Calculated properties

freestanding (100)-oriented antipolar Pbca HfO2 thin film with a thickness of 6 cation layers, hkl in the 10.0 × 5.2 × 5.0 Å cell setting, NH-for-O substitution at 1 per 26 Å² on each face by r²SCAN+rVV10 (remark: not checked against measurements) → change from the bulk in the spacing between cation layers 1 and 2 (counted from the surface, mean of both faces) 10.1 %, change from the bulk in the spacing between cation layers 2 and 3 (counted from the surface, mean of both faces) -0.3 %, change from the bulk in the spacing between cation layers 3 and 4 (counted from the surface, mean of both faces) 0.3 %
free-standing ZrO2 slab (parent phase: polar orthorhombic Pca21, orientation: (111), cation layers: 4), polar axis ∥ c, adsorbate-free by r²SCAN+rVV10 (remark: this method missed its lab check) → change from the bulk in the spacing between cation layers 1 and 2 (counted from the polarization's positive face) -0.5 %, change from the bulk in the spacing between cation layers 2 and 3 (counted from the polarization's positive face) 0.7 %, change from the bulk in the spacing between cation layers 3 and 4 (counted from the polarization's positive face) 0.1 %
a free-standing (110) film of 8 cation layers cut from tetragonal (P42/nmc) Hf0.5Zr0.5O2, indexed on a 3.6 × 3.6 × 5.2 Å cell, Hf and Zr in alternate planes, with 2 H2O taken up on each face per 26 Å² cell by r²SCAN+rVV10 (remark: not checked against measurements; it may have no barrier to the lower form; only metastable) → change from the bulk in the spacing between cation layers 1 and 2 (counted from the surface, mean of both faces) 0.0 %, change from the bulk in the spacing between cation layers 2 and 3 (counted from the surface, mean of both faces) -0.2 %, change from the bulk in the spacing between cation layers 3 and 4 (counted from the surface, mean of both faces) 0.1 %, change from the bulk in the spacing between cation layers 4 and 5 (counted from the surface, mean of both faces) 0.0 %